Simulation summary

(10-11) Cs3Hf3Ge3TaO16 surface [R3m] by r2SCAN (remark: may be polar) → surface energy per unit area 0.96 J/m2
ZnAlNOF6 [Pnma], (101) surface by r2SCAN → surface energy per unit area 0.46 J/m2
(100) ordered Na0.5Li0.5Ca2SbO surface [P4/mmm] by r2SCAN+rVV10 → surface energy per unit area 0.99 J/m2
(11-1) Ga2La2PbBaO8 surface [P2/m] by r2SCAN → surface energy per unit area 0.92 J/m2
LaIn(BO3)2 [R-3], (01-12) surface by r2SCAN → surface energy per unit area 0.90 J/m2
(01-18) Ti4C2ON surface [R-3m] by r2SCAN → surface energy per unit area 1.58 J/m2
NiMnO3 [Pnma], (140) surface by r2SCAN+U → surface energy per unit area 1.24 J/m2
(110) AlCuO2 surface [I-42d] by r2SCAN → surface energy per unit area 1.33 J/m2
(10-10) Pb3SbTe2 surface [P-3m1] by r2SCAN+rVV10 → surface energy per unit area 0.39 J/m2
(331) AgRhY2 surface [Fm-3m] by PBEsol → surface energy per unit area 1.21 J/m2
(100) ordered Sn0.5Ge0.125Si0.375 surface [P-43m] by r2SCAN (remark: may be polar) → surface energy per unit area 0.93 J/m2
La2BiO2 [Cmcm], (312) surface by r2SCAN → surface energy per unit area 0.68 J/m2